Calculated properties

- single Ga atom on free-standing ML 1H-MoTe2 with one empty Te column: r2SCAN+rVV10 (remark: not checked against measurements; leaving the opening costs more; at its deepest site the atom has taken the place of one Mo, which it pushed off) permeation barrier across the sheet, referenced to the lowest-energy site 0.90 eV